[GW (G₀W₀@PBEsol)] α-SrSiO3 (space group C2/c), +2.4% biaxial strain in the (001) plane: calculated Eg^dir = 7.019 eV